Computed values

* (11-20) PuMo6S8 surface (space group R-3): RPBE adsorption energy of CO by RPBE -1.00 eV
* CuTe (cupric telluride) (space group P-3m1), (0001) face: RPBE adsorption energy of CO by RPBE -0.02 eV, adsorption energy of COOH by RPBE 0.25 eV, adsorption energy of CO less that of COOH by RPBE -0.27 eV
* (01-12) NiCuSb2 surface (space group P-3m1): RPBE adsorption energy of CO by RPBE -0.93 eV
* (1 1 0) LiIrAl2 surface (space group Fm-3m): RPBE adsorption energy of CO by RPBE -1.37 eV